First-principles data

Crystal, Symmetry, Case, Functional, Remark, Result
reaction [Co(C₂HO₄)(H₂O)₅]⁺ ⇌ [Co(C₂O₄)(H₂O)₄] + H₂O + H⁺ in aqueous solution, -, "ligand, in any protonation state: oxalate", r2SCAN-D4/SMD//B3LYP-D4 with no outer waters and a literature proton hydration energy, the same calculation in ωB97M-V/SMD missed its lab check; the method's mean absolute error on like measurements is 4.0 log units, pKa value at 25 °C -2.2
TaN, P-6m2, W_Ta defect, optB86b-vdW on r2SCAN geometries, not checked against measurements, dissolution energy of W with elemental bulk W and Ta as reference states 1.60 eV
B–O bond cleavage in the borosilicate glass cluster model [B(OH)₂F-OSiH₃]⁻ by OH⁻ in aqueous solution, -, "3 further explicit waters, etchant at 1 mol/L, dissociative path", ωB97M-V/SMD//B3LYP-D4, this method missed its lab check; continuum solvation is poor at so high a charge, electronic energy of the pre-reaction complex with respect to the separated reactants -37.5 kJ mol⁻¹; electronic energy of the first transition state relative to the separated reactants (B-O breaks) 10.3 kJ/mol; electronic energy of the intermediate relative to the separated reactants (with the bond broken and nothing in its place) -29.3 kJ/mol; electronic energy of the second transition state relative to the separated reactants (B-O forms and 2 H transfers) 11.8 kJ/mol; ΔEel(separated reactants → product complex) -62.3 kJ mol⁻¹
Ru, P63/mmc, "under a constant hydrostatic tension of 2 GPa, in tension along [0001], other stresses relaxed, stress and strain counted from the hydrostatic state", RPBE, past the first instability in r2SCAN, true axial stress σt under 7.5% tensile strain 30.9 GPa; true axial stress σt under 10% tensile strain 37.7 GPa; true axial stress σt under 12.5% tensile strain 42.5 GPa; true axial stress σt under 15% tensile strain 44.9 GPa; true axial stress σt under 17.5% tensile strain 45.3 GPa; true axial stress σt under 20% tensile strain 44.7 GPa
amorphous 5:1:3 indium-gallium-zinc oxide, -, "O atom (bonded to 1 In and 3 Zn at 1.90 to 2.21 Å), defect-free, quenched sample 1", HSE06 on r2SCAN geometries, such values missed their lab check; a learned potential made the glass, oxygen-17 quadrupolar coupling C_Q -2.58 MHz
clean W(110), -, "reaction MoF6 → MoF5* + F* at a full inhibitor layer of acetylacetone (enol) (bound by Hacac → C5H7O2* + ½ H2; 2.7 per nm²), less one molecule per cell,, 1.48 nm² cell", rev-vdW-DF2//r2SCAN+rVV10, "not checked against measurements; from a constrained structure, not a true saddle", "ETS relative to the separated reactants -3.63 eV; TS energy on the inhibited surface relative to that on the uninhibited surface, each at its best site -1.02 eV"
amorphous 3:2:1 indium-gallium-zinc oxide, -, "O atom (bonded to 1 In, 1 Ga and 2 Zn; 2.38 Å from the defect) at interstitial H (charge -1; as H on metal; nearest metals Zn at 1.8 Å, In at 1.9 Å, Ga at 2.9 Å, Zn at 3.1 Å and In at 3.1 Å)", LAK on r2SCAN geometries, such values missed their lab check; a learned potential made the glass; usually not the lowest form at this charge, oxygen-17 quadrupolar coupling C_Q -2.96 MHz
alpha-Al2O3, R-3c, interstitial Cr, HSE, a lower state may be missing; less sure for a partly filled d or f shell; the host's gap may be too narrow; this method missed its lab check, charge-state transition level (+2/+1) referenced to the VBM 5.71 eV; charge-state transition level (+2/+1) under the CBM 2.40 eV; charge-state transition level (+1/0) referenced to the VBM 7.05 eV; charge-state transition level (+1/0) under the CBM 1.06 eV
CH₃CH₂CHC/TiN(100) with mixed N/Ti termination, -, -, optB88-vdW//rev-vdW-DF2, the same calculation in rev-vdW-DF2 missed its lab check, "E_f (vs. CH₄(g), H₂(g)) 4.25 eV"
bare (100) face of Si with tilted dimers in p(2×2) periodicity, -, "one impact of a neutral 50 eV Ar atom, incident along the normal, on a line that passes 1.79 Å from Si at the top and 0.84 Å from Si 1.4 Å below the top, slab at 0 K, depths below the host's highest atom, negative above it", r2SCAN molecular dynamics, "one trajectory, not a mean", potential energy gained by the system at time 0.8 fs 0.01 eV; potential energy gained by the system at time 5 fs 0.12 eV; potential energy gained by the system at time 9.2 fs 0.60 eV; potential energy gained by the system at time 13.4 fs 2.00 eV; potential energy gained by the system at time 17.8 fs 4.98 eV; potential energy gained by the system at time 22.3 fs 9.58 eV
amorphous InGaZnO₄ with a low mass density of 5.53 g cm⁻³, -, "O atom (bonded to 1 In and 2 Zn; 3.83 Å from the defect) at interstitial H (charge +1; as a hydroxyl; nearest metals Ga at 2.5 Å, In at 2.7 Å, In at 2.7 Å, In at 2.8 Å and Zn at 3.1 Å)", HSE06 on r2SCAN geometries, such values missed their lab check; a learned potential made the glass, oxygen-17 quadrupolar coupling C_Q 4.56 MHz
interstitial O near the interface of amorphous HfO2 on amorphous SiO2, -, "2.2 Å into the amorphous SiO2 from interface 2, bonded to 1 O + 1 Si at charge 0, bonded to 1 Hf + 1 Si at charge -2", HSE, one site in one model, "integrated spin density in charge state -2 0.00 μB; minimum bond length at the O atom (O–Si bond), charge state -2 1.604 Å; IAO charge of the O atom, charge state -2 -0.84 e"
surface reaction ZnI₂_ads → ZnI_ads + I_ads on single-crystal Mo(110), -, -, harmonic transition-state theory on RPBE//rev-vdW-DF2, "a bond is so stretched that an adsorbate may be little more than its pieces; the barrier may be far too high, as the path may not begin at the reactant's lowest pose; the path may not begin at the reactant's pose; no saddle, as the path falls straight to the products", "log₁₀ of the forward rate constant kf (s⁻¹) at 200 °C 8.6; log₁₀ of the forward rate constant kf (s⁻¹) at 300 °C 9.2; log₁₀ of the forward rate constant kf (s⁻¹) at 400 °C 9.6; 300 °C reverse rate constant per site at unit coverages, log10(k/s⁻¹) 5.3"
amorphous GaZnO_x (Ga/Zn = 1/2), -, "O atom (bonded to 2 Ga and 1 Zn; to 2 Ga and 2 Zn without the defect; 2.93 Å from the defect) at an O vacancy holding two H (charge 0; as two H on metals; the missing O was bonded to 2 Ga and 1 Zn; nearest metals Ga at 1.8 Å, Zn at 2.0 Å, Zn at 2.5 Å, Zn at 2.6 Å and Zn at 3.5 Å)", LAK on r2SCAN geometries, such values missed their lab check; a learned potential made the glass; includes a lasting rearrangement of the glass, oxygen-17 quadrupolar coupling C_Q 4.01 MHz
4H-SiC, -, "Mn_Si defect, on the hexagonal site of Si, net spin 4 μB at charge -1 and 5 μB at charge -2", r²SCAN, this method missed its lab check, charge-state transition level (−1/−2) referenced to the VBM 1.96 eV; charge-state transition level (−1/−2) under the CBM 0.65 eV
SiO₂(101) surface (α-cristobalite) bearing 4.9 OH/nm² as single silanols, -, "reaction O-H* + SiMe3(NC4H8) → O-SiMe2(NC4H8)* + CH4 (first ligand exchange), 1.63 nm² cell", r2SCAN+rVV10, -, net charge of the reacting O atom from Bader analysis of the transition state -1.57 e; net charge of the reacting H atom from Bader analysis of the transition state 0.23 e; net charge of the reacting Si atom from Bader analysis of the transition state 2.96 e; net charge of the reacting C atom from Bader analysis of the transition state -0.46 e
"near-interface regular Hf–O bond, a-HfO₂ on a-In₂O₃", -, "2.0 Å into the amorphous HfO2 from interface 1, total charge 0, reaction: Hf-O + H2 → Hf-H + H-O", r2SCAN+rVV10 + transition-state theory with a kT/h prefactor, one path at one site in one model; an end point may not be fully relaxed; not checked against measurements, log10 of the zero-point-energy-corrected forward reaction frequency in Hz (s⁻¹) at 125 °C -5.1; log10 of the zero-point-energy-corrected forward reaction frequency in Hz (s⁻¹) at 400 °C 2.5
CF₃OCF₃(g) dissociating to CF₃O(g) and CF₃(g), -, parent molecule: bis(trifluoromethyl) ether, PBE0-D3(BJ)//ωB97X-D3(BJ), not checked against measurements, bond dissociation energy at 0 K 4.31 eV
gas-phase ion-pair formation e⁻ + BCl2(OtBu) → BCl2⁻ + OtBu⁺ (rearranged) + e⁻, -, -, r2SCAN-D4//ωB97X-D3(BJ), not checked against measurements, "Eth (thermochemical, 0 K) 10.30 eV"
alpha-GeSe, -, Alᵢ defect, r2SCAN+rVV10 with HSE06 band edges, a lower state may be missing; a further charge may be stable, highest stable defect charge state 3 e; lowest stable charge state 1 e
splitting of chemisorbed CHNH₂ into adsorbed CHNH and a hydrogen adatom on Al-terminated RuAl(100), -, -, harmonic transition-state theory on optB88-vdW//rev-vdW-DF2, the same calculation in rev-vdW-DF2 missed its lab check on barriers, "log₁₀ of the forward rate constant kf (s⁻¹) at 200 °C 6.8; log₁₀ of the forward rate constant kf (s⁻¹) at 300 °C 8.0; log₁₀ of the forward rate constant kf (s⁻¹) at 400 °C 8.8; 300 °C reverse rate constant per site at unit coverages, log10(k/s⁻¹) 0.4"
amorphous HfO₂ surface bearing 6.7 OH groups per nm², -, "reaction O-H* + Ru(EtCp)2 → O-Ru(EtCp)* + EtCpH (Ru(EtCp)2 = bis(ethylcyclopentadienyl)ruthenium) at a full inhibitor layer of bis(dimethylamino)dimethylsilane (bound by SiMe2(NMe2)2 + H* → SiC4H12N* + C2H7N; 1.7 per nm²), 1.19 nm² cell, gas at 10 Pa", transition-state theory on HSE06-D3(BJ)//r2SCAN+rVV10, "not checked against measurements; a surface atom is drawn up, over an unknown barrier; one patch of a glass that a learned potential made; the separated products may be too high; with estimated vibrations", "Ea for desorption of the gaseous product (Arrhenius, 250 °C) 0.61 eV; log10 k_des (k_des in s⁻¹) for the gaseous product at 250 °C 12.8"
polar orthorhombic (Pca21) Hf0.5Zr0.5O2 with Sr on 6.25% of the cation sites and compensating vacancies on 3.12% of the O sites, -, "(001) film at -2% biaxial strain, one quasi-random Hf15Zr15Sr2O62 cell", HSE06 on r2SCAN+rVV10 geometries, not checked against measurements, computed bandgap energy (counting any defect levels) 5.2 eV
Al substituting for Ti at the coincidence interface of C54 TiSi2(001) with two sheets of graphene, -, "one solute atom per 0.59 nm², matched at 1:4 surface cells, rotated by 0.1°, graphene strained by -2.8% and -3.4%, with a the shortest axis and c the longest", rev-vdW-DF2, "not checked against measurements; an idealized interface, with no sites tried inside the graphene; the solute relaxes over 1 Å off that site", "segregation energy at the most stable site, relative to a substitutional site in bulk TiSi₂ (negative = favorable segregation) -1.68 eV"